When a Ga dangling bond (backed by three N) near the interface of SiO2 on the polar faces of GaN (0.7 Å into the GaN from interface 1, the Ga face, (0001), of GaN against SiO2, total charge 0, reaction: Ga-H + H′2 → Ga-H′ + HH′) is calculated with r2SCAN+rVV10 (remark: one path at one site in one model; an end point may not be fully relaxed; not checked against measurements), the E_rel of the initial state (ref. charge-neutral passivated site alone and free H2) is 0.39 eV.
When 2H-WSe2 (P63/mmc) with As on 1.56% of the Se sites (5.0×10²⁰ cm⁻³) (bulk layered crystal, periodic array of neutral dopants, at the undoped r2SCAN+rVV10 lattice, site symmetry 3m) is calculated with r2SCAN+rVV10 (remark: not checked against measurements), the mean nearest-neighbour distance of arsenic is 2.542 angstrom, the off-site displacement of the arsenic atom is 0.04 angstrom and the average nearest-neighbor distance of the replaced atom in the undoped crystal is 2.533 angstrom.
We ran LDA on rs-GaN with 6.25 cation% Zn and 2.08 cation% Mo (cell and ions relaxed to zero stress, single Ga44Zn3MoN48 SQS cell) (remark: the same calculation in r2SCAN+rVV10 missed its lab check) and found that its energy above the wurtzite phase is 807.2 meV per formula unit.
We ran HSE06 on r2SCAN geometries on an O atom (bonded to 2 In and 2 Zn; 3.27 Å from the defect) at an O vacancy holding one H (charge -1; as H on metal; the missing O was bonded to 2 In and 1 Zn; nearest metals In at 1.6 Å, In at 2.1 Å, In at 2.2 Å, Zn at 2.6 Å and Zn at 3.1 Å) in amorphous In-Ga-Zn oxide (In:Ga:Zn = 3:1:1) (remark: such values missed their lab check; a learned potential made the glass; it may ionize in a larger cell; metals trap two of the electrons, and in HSE06 such forms are almost never as stable as charge +1) and found that its ¹⁷O C_Q is -2.76 MHz.
We ran rev-vdW-DF2 on enol-form Hacac on the clean W(110) surface (non-dissociative adsorption, θ = 0.88 nm⁻²) and found that its shortest O-W bond length between adsorbate and surface is 2.03 angstrom.
When the reaction CuI* + Si(CH3)3* → Cu* + SiI(CH3)3* on Cu(111) is calculated with rev-vdW-DF2 (remark: this method puts whole depositions too far uphill), the ΔE_rxn (species adsorbed separately) is 0.69 eV.
We ran r2SCAN with semicore states on a Zn atom (bonded to 5 O at 1.90 to 2.18 Å) in amorphous form of InGaZnO4 (defect-free, melt-quenched sample 2) (remark: such values missed their lab check; a learned potential made the glass) and found that its ⁶⁷Zn NMR quadrupolar coupling parameter C_Q is -19.1 MHz.
We ran r2SCAN-D4//rev-vdW-DF2 on bulk solid Mo(C6H6)2 (molecular crystal, space group Pa-3, 4 formula units per primitive cell, hypothetical packing copied from the Cr analogue) (remark: the same calculation in rev-vdW-DF2 missed its lab check on differences between like compounds; melting and decomposition are ignored; this method overstates metal-organics' vapor pressures, on average over tenfold; the crystal wasn't fully relaxed) and found that its vapour pressure at 25 °C expressed as log₁₀(p/Pa) is -0.8, its vapour pressure at 75 °C expressed as log₁₀(p/Pa) is 1.4, its vapour pressure at 125 °C expressed as log₁₀(p/Pa) is 2.9, its vapour pressure at 175 °C expressed as log₁₀(p/Pa) is 4.2 and its sublimation temperature at 1 Torr vapor pressure is 370 K.
When *CH3C(O)O → *CH2C(O)O + *H over Mo(110) is calculated with harmonic transition-state theory on r2SCAN+rVV10//rev-vdW-DF2 (remark: the same calculation in rev-vdW-DF2 missed its lab check on barriers), the log10(kf/s⁻¹) at 200 °C is 7.0, the log10(kf/s⁻¹) at 300 °C is 8.0, the log10(kf/s⁻¹) at 400 °C is 8.7 and the common logarithm of the rate constant of the back reaction in s⁻¹ per site, at 300 °C and unit coverages is 4.5.
When an O atom (bonded to 3 In and 1 Ga at 2.00 to 2.39 Å) in amorphous In-Ga-Zn-O (In:Ga:Zn = 10:1:1) (defect-free, melt-quenched sample 1) is calculated with HSE06 on r2SCAN geometries (remark: such values missed their lab check; a learned potential made the glass), the ¹⁷O C_Q is -1.69 MHz.
We ran r2SCAN on S replacing Si at the coincidence heterointerface of the tetragonal polymorph of WSi2, (110) face, and the Ti-terminated (111) face of TiN (on the most loosely packed Si site, 0.71 nm²/solute, 4:9 matched surface cells, rotated 0.2°, TiN strained by 1.2%/0.4%) (remark: not checked against measurements; an idealized interface, with no sites tried inside the TiN) and found that its impurity segregation energy with respect to a substitutional lattice site in bulk WSi2 (negative if bound) is -1.02 eV.
When P42/nmc tetragonal ZrO2 containing 6.25% gallium and 6.25% vanadium on the metal sites (cell and ions relaxed to zero stress, single Zr28Ga2V2O64 SQS cell) is calculated with r2SCAN+rVV10 (remark: the tetragonal cell is distorted, and is tetragonal only on average), the volume per cation is 33.65 Å^3.
When the reaction AlClF2* → AlClF* + F* on Al/Ir-terminated IrAl(110) is calculated with RPBE//rev-vdW-DF2 (remark: this method puts whole depositions too far uphill), the ΔE_rxn (species adsorbed separately) is 0.58 eV.
We ran PBEsol on V_La at the Si-terminated (001) surface of ThSi2-type LaSi2 (lowest-energy termination, no surface reconstruction) (remark: not checked against measurements; its lowest form is 2 × Si vacancy plus Si on La's site plus Si adatom; this ideal face wouldn't be stable in equilibrium) and found that its effective formation energy (stoichiometric bulk reference, 300 °C) is -1.24 eV.
When SiCl3N(CH3)2 on the silicon-terminated (021) surface of C49-phase TiSi2 (lattice parameters a < c < b) is calculated with optB88-vdW//rev-vdW-DF2 (remark: the same calculation in rev-vdW-DF2 missed its lab check on binding energies), the ΔG_ads (harmonic approximation, 200 °C, 10 Pa) is 0.56 eV, the ΔG_ads (harmonic approximation, 300 °C, 10 Pa) is 0.83 eV and the ΔG_ads (harmonic approximation, 400 °C, 10 Pa) is 1.10 eV.
When NO adsorbed on Ru(10-11) (slab cell with a surface area of 0.93 nm²) is calculated with rev-vdW-DF2, the work function Φ at 7.6 nm⁻² is 6.38 eV, the average net Bader charge on each adsorbate at 7.6 nm^-2 is -0.46 e, the work function Φ at 8.6 nm⁻² is 6.45 eV, the average net Bader charge on each adsorbate at 8.6 nm^-2 is -0.49 e, the work function Φ at 9.7 nm⁻² is 6.35 eV and the average net Bader charge on each adsorbate at 9.7 nm^-2 is -0.41 e.
When the band of the bend of OH bonded to Hf and Si (the lower in wavenumber of 2 such; one mode per cell) at the reacting site before the step Hf-O-H* + HfCl4 → Hf-O-HfCl3* + HCl (earlier: HfCl4 binds at O-H and loses Cl as HCl, then H2O replaces the grafted group's Cl with OH, releasing HCl (three times)) on α-cristobalite SiO2(101) with 4.9 single silanols per nm² (1.6 nm² cell) is calculated with r2SCAN+rVV10 (remark: less sure, as it couples to atoms that were held), the fraction of the band's vibrational character from the assigned motion is 60 %.
When a Si dangling bond (backed by two Ge and one Si) with added Cl near the interface of HfO2/SiO2 on Si0.75Ge0.25(001) strained to Si (0.6 Å inside Si0.75Ge0.25 from its lower (001) interface with SiO2 (interface 4)) is calculated with HSE06 (remark: one site in one model), the total spin magnetisation in charge state 0 is 0.00 Bohr magnetons, the nearest-neighbor distance of the Cl atom, to Si, charge state 0 is 2.082 angstrom and the IAO atomic charge of Cl for the defect in charge state 0 is -0.26 e.
When Au on Si's site in 3C-SiC [F-43m] (with the pure elements as reservoirs) is calculated with HSE06 (remark: not checked against measurements), the energy of defect formation with the Fermi level at the gap centre is 6.79 eV, the thermodynamically stable charge state at EF = E_VBM + Eg/2 is 0.00 e, the formation energy at the VBM for charge state +2 is 6.13 eV, the formation energy at the VBM for charge state +1 is 6.21 eV, the formation energy at the VBM for charge state 0 is 6.79 eV and the formation energy at the VBM for charge state -1 is 8.43 eV.
We ran rev-vdW-DF2//r2SCAN+rVV10 on the reaction AlMe3 → AlMe2* + Me* (dissociative adsorption) on bare TiN(100) (1.16 nm² cell) (remark: not checked against measurements; its electronic state is in doubt) and found that its adsorption energy before reaction (negative if bound) is -1.79 eV, its reaction energy with the separated reactants as the zero of energy, to the product is -0.32 eV and its E_rxn at the most stable site found (product vs. separated reactants) is -0.63 eV.
We ran ωB97M-V//ωB97X-D3(BJ) on the gas-phase dissociation HfMeF2⁻ → HfMeF⁻ + F (remark: not checked against measurements) and found that its dissociation energy (T = 0 K) is 7.13 eV.
When an Al dopant on a vanadium site (Al_{V}) in vanadium mononitride (VN) [No. 187] is calculated with r2SCAN (remark: a structure wasn't relaxed in its final electronic state), the QTAIM atomic charge q(Al) is 2.47 e, the local magnetic moment on Al is 0.0 Bohr magnetons, the Ω_rel is 0.9 Å^3, the d_min(Al-N) is 2.06 angstrom and the d_min(Al-V) is 2.64 angstrom.
When a Ti dopant on a Zr site (Ti_{Zr}) in m-zirconium dioxide (charge -2, spin 1, about C1 symmetry, nucleus: O with 2 Zr at 1.98 to 2.06 Å and 1 Ti at 2.15 Å, 2.15 Å from the atom with the most spin) is calculated with r2SCAN on HSE06 geometries (remark: in a test radical the isotropic part was over 25% off the all-electron value), the isotropic ¹⁷O hyperfine constant A_iso is 1.03 MHz and the axial component of the ¹⁷O hyperfine tensor, (A∥ − A_iso)/2 is 0.30 MHz.
When a free pair of neutral chromium and germanium atoms (lowest-energy state found, with respect to the isolated atoms) is calculated with scalar-relativistic ωB97M-V (remark: not checked against measurements), the E_int at R = 1.2 Å is 40.58 eV, the E_int at R = 1.3 Å is 25.45 eV, the E_int at R = 1.4 Å is 15.94 eV, the E_int at R = 1.5 Å is 9.838 eV, the E_int at R = 1.6 Å is 5.874 eV and the E_int at R = 1.8 Å is 1.586 eV.